Pb2ZrTiO6 (space group Cm) was studied in r2SCAN (remark: signs depend on the cell's orientation), where its piezoelectric modulus e$_{31}$ equals 3.86 C/m2, its piezoelectric modulus e$_{32}$ equals -1.30 C/m2, its piezoelectric modulus e$_{33}$ equals -6.59 C/m2 and its piezoelectric modulus e$_{35}$ equals 3.77 C/m2.